Simulation summary

Task: estimate the r2SCAN+rVV10 result for a Sc₃PS₃(100) slab [Pm3̄m].
Answer: surface energy 0.80 J/m2

Q: What does r²SCAN give for an AgTaSi₂O₇(201) slab [P4bm] (remark: may be polar)?
A: The surface energy is 1.37 J/m2.